{"compound": "Ni₆PbY₁₂ (411) surface", "space_group": "Im3̄", "system": "no spin", "method": "PBEsol", "specific surface energy [J/m2]": 1.31}
{"compound": "orthorhombic BFe₃ (021) surface", "space_group": "Pnma", "method": "r2SCAN", "specific surface energy [J/m2]": 2.74}
{"compound": "KLiS (001) surface", "space_group": "P4/nmm", "method": "r2SCAN", "specific surface energy [J/m2]": 0.19}
{"compound": "FeInF6", "space_group": "R-3", "system": "(11-26) surface", "method": "r2SCAN+U", "specific surface energy [J/m2]": 0.75}
{"compound": "Mg2Si5N8", "space_group": "Cc", "system": "(10-1) surface", "method": "r2SCAN+rVV10", "remark": "may be polar", "specific surface energy [J/m2]": 2.54}
{"compound": "AlFe₃Na₄O₈ (001) surface", "space_group": "P1", "method": "r2SCAN", "specific surface energy [J/m2]": 1.21}
{"compound": "Cu2SiSe3", "space_group": "Cc", "system": "(110) surface", "method": "r2SCAN+rVV10", "specific surface energy [J/m2]": 0.52}
{"compound": "Ga₄Mn (110) surface", "space_group": "Im3̄m", "method": "r2SCAN", "specific surface energy [J/m2]": 1.31}
{"compound": "Li₂Se₄SiSr (101) surface", "space_group": "I4̄2m", "method": "r2SCAN", "specific surface energy [J/m2]": 0.51}
{"compound": "Si₂Ti₃ (221) surface", "space_group": "P4/mbm", "method": "r2SCAN", "specific surface energy [J/m2]": 2.26}
{"compound": "La3SnSi", "space_group": "Cmmm", "system": "(021) surface", "method": "r2SCAN", "specific surface energy [J/m2]": 0.90}
{"compound": "GaNiTa₄ (332) surface", "space_group": "P4/mcc", "system": "no spin", "method": "r2SCAN", "specific surface energy [J/m2]": 2.79}
{"compound": "CoFe (331) surface", "space_group": "Fd3̄m", "method": "r2SCAN", "specific surface energy [J/m2]": 2.68}
{"compound": "MgHg2CdTe4", "space_group": "I-42m", "system": "(001) surface", "method": "r2SCAN+rVV10", "specific surface energy [J/m2]": 0.23}
{"compound": "CoCu₂O₂S₂Sr₂ (116) surface", "space_group": "I4/mmm", "method": "r2SCAN", "specific surface energy [J/m2]": 0.79}
{"compound": "half-Heusler BiPdSc (210) surface", "method": "r2SCAN", "specific surface energy [J/m2]": 1.19}
{"compound": "CaMoO3", "space_group": "Pnma", "system": "(101) surface", "method": "r2SCAN", "specific surface energy [J/m2]": 1.37}
{"compound": "BeS₅Zn₄ (101) surface", "space_group": "I4̄m2", "method": "r2SCAN", "specific surface energy [J/m2]": 0.66}
{"compound": "1T-SSeSn (101̄3) surface", "method": "r2SCAN+rVV10", "specific surface energy [J/m2]": 0.36}
{"compound": "Ca2Al3Si", "space_group": "R-3m", "system": "(0001) surface", "method": "r2SCAN", "specific surface energy [J/m2]": 0.89}
{"compound": "spinel CdIn₂O₄ (100) surface", "space_group": "Fd3̄m", "method": "r2SCAN+rVV10", "specific surface energy [J/m2]": 1.35}
{"compound": "H₄Mg₂Os (110) surface", "space_group": "Cmcm", "method": "r2SCAN+rVV10", "specific surface energy [J/m2]": 0.78}
{"compound": "BaCaTe₄ (110) surface", "space_group": "I422", "method": "r2SCAN", "specific surface energy [J/m2]": 0.38}
{"compound": "AsCuHfSi (103) surface", "space_group": "P4/nmm", "method": "r2SCAN", "specific surface energy [J/m2]": 1.48}